| compound | system | method | remark | ⁶⁹Ga isotropic hyperfine coupling [MHz] | b(⁶⁹Ga) (axial hf term, A∥ = a + 2b) [MHz] |
|---|---|---|---|---|---|
| wurtzite GaN | Be on the Ga site paired with P on the N site, charge 0, spin 1/2, about Cs symmetry, nucleus: Ga with 4 N at 1.94 to 1.95 Å, 4.77 Å from the atom with the most spin, mean of 2 alike | PBEsol on HSE06 geometries | the isotropic part lacks core polarization | 22.4 | 5.66 |